Crystal & Symmetry & System & Method & Remark & Result \\
\hline
Mo2S2SeTe & Pm & - & SevenNet-0+D3(BJ) (machine-learned potential) & - & polycrystalline shear modulus in the Voigt-Reuss-Hill approximation 16.08 GPa; Hill-averaged Young's modulus 43.99 GPa; polycrystalline Poisson's ratio ν (Hill average) 0.368 \\
Cs4HfZrI12 & R-3m & - & DFT-r2SCAN & doubtful: it includes the strain energy of another functional's geometry & ΔHf -1.62 eV atom⁻¹ \\
AgAuSSe & R3m & - & PET-OMat-S (machine-learned potential) & without LO-TO splitting & maximum zone-center phonon frequency (no LO-TO splitting) 254 1/cm \\
TiRuAgAl & F-43m & - & DFT-PBE & - & unit cell dimension a 6.261 Å; ρ 7.682 g/cm3; average nearest-neighbor distance 2.711 Å; shortest interatomic distance 2.711 Å \\
Ti2NbTa2C5 & C2/m & boron-for-carbon substitution (next to 1 Nb, 2 Ta and 3 Ti), 6.67% B doping & DFT-PBE & - & mean density of states in a window of roughly ±0.4 eV centred on EF 0.311 states/eV per atom \\
Rb2TeS & P3 & bromine-for-tellurium substitution (site 3 of 3), substitution level 1/9 & DFT (LDA) & doubtful: it includes the strain energy of another functional's geometry & substitutional energy -1.92 eV \\
ScBiSb2Se3Te3 & - & tin-for-antimony substitution (next to 2 Se and 4 Te) in a sheet, substitution level 1/4 & DFT-PBE & doubtful & total spin magnetic moment of the cell 0.307 Bohr magnetons; maximum local spin moment 0.037 Bohr magnetons \\
InGa3P4 & R3m & arsenic-for-phosphorus substitution (site 1 of 4), substitution level 1/16 & DFT-PBE & doubtful: it includes the strain energy of another functional's geometry & substitutional energy 0.27 eV \\
Cd5ZnSSe5 & Pm & neutral vacancy on the cadmium sublattice (site 5 of 5), 24-atom host supercell & DFT-PBE & - & theoretical width of the largest electronic gap close to EF 0.732 eV; theoretical occupied-unoccupied gap 0.000 eV \\
GeSiO4 & P21/c & - & DFT-PBE & - & CBM effective mass 0.32 m_e \\
Li5Sn2 & R-3m & (0001) surface, 19.8 Å film & DFT-PBE & - & mean density of states in a window of roughly ±0.2 eV centred on EF 0.365 states/eV per atom \\
Cu3Ni & Pm-3m & - & DFT-PBE & doubtful: it includes the strain energy of another functional's geometry & ΔE_mix vs. Fm-3m Cu and Fm-3m Ni 20.88 meV per atom \\
Mn3W & Fm-3m & - & SevenNet-0 (machine-learned potential) & - & shear sound speed (polycrystalline) 1.679 km s⁻¹; Debye temperature ΘD from the average sound velocity 245.3 K \\
NiMg(1 1 0) slab & Pm-3m & thickness t = 12.8 Å & SevenNet-l3i5 (machine-learned potential) & - & specific surface energy 1.03 J m-2 \\
MgZnO2 & P3m1 & neutral Zn vacancy (site 1 of 3), 36-atom cell & DFT-PBEsol & - & total spin magnetic moment of the cell 1.925 Bohr magnetons; maximum local spin moment 0.331 Bohr magnetons \\
C & Fd-3m & (111) surface, 16.4 Å film, hydrogen-capped & PET-OMat-S (machine-learned potential) & - & surface formation energy with respect to the bulk and H2 molecules -0.994 J m-2 \\
Hf4Zr4C3N5 & P1 & neutral vacancy on the carbon sublattice (next to 3 Hf and 3 Zr), 32-atom host supercell & DFT-PBE & - & mean density of states in a window of roughly ±0.4 eV centred on EF 0.264 states/eV per atom \\
CaAu2Cd & - & (110) surface slab, t ≈ 7 Å, outermost Ca atoms replaced with In & DFT-r2SCAN & - & electron work function 4.38 eV \\
CrGe2SeS2 & Immm & - & PET-OMat-S (machine-learned potential) & - & maximum zone-centre vibrational frequency of the computational cell 197.0 1/cm \\
NiSi2 & Fm-3m & - & DFT-PBE & - & mean density of states in a window of roughly ±0.2 eV centred on EF 0.292 states/eV per atom; mean Fermi velocity ⟨vF⟩ 6.634 10⁵ m/s \\
NaLiAg6 & C2/m & neutral Na vacancy, 32-atom cell & DFT-PBE & - & average outward movement of the atoms coordinating the defect site -0.075 Å; maximum atomic displacement in the host lattice 0.105 Å \\
Hf3ZrSe7Te & Cm & atomically thin sheet, layer count 2 & PBE+D3(BJ) & - & cleaving energy 0.45 J m-2 \\
SnGeSe4 & P2/m & - & PBE+D3(BJ) & - & unit cell dimension a 5.929 Å; b 3.720 Å; c-axis lattice parameter 6.466 Å; ρ 5.906 g/cm3; average nearest-neighbor distance 2.619 Å; lattice angle β of the conventional cell 90.03 deg \\
SiZrO4 & I-4m2 & titanium-for-zirconium substitution, at a (001) biaxial strain of -3.6% (ordered structure's axes), site fraction 1/5 & DFT-PBE & - & substitutional energy 0.24 eV \\